DFT results

formula, space group, case, functional, result
SiBiTe₃, -, nanosheet, HISS, E_vac − E_CBM 3.8 eV
Mg2Ir2Si, P4/mbm, -, MACE-MPA-0 (machine-learned potential), G_VRH 32.94 GPa; modulus of elasticity (Hill average) 91.35 GPa; elastic constant C11 192.4 GPa; elastic constant C12 167.8 GPa; elastic constant C13 81.16 GPa; elastic constant C33 183.7 GPa
LaK₂RbI₆, R3, "neutral V_K defect (site 1 of 2), 30-atom supercell", r2SCAN+D4, net μ_spin per cell 0.988 Bohr magnetons; largest atomic spin magnetic moment 0.152 Bohr magnetons
NiCo₈, I4/mmm, "neutral V_Co defect (next to 10 Co and 2 Ni), in the cobalt-rich limit, using a cell of 27 atoms", SevenNet-0 (machine-learned potential), defect formation energy 1.0 eV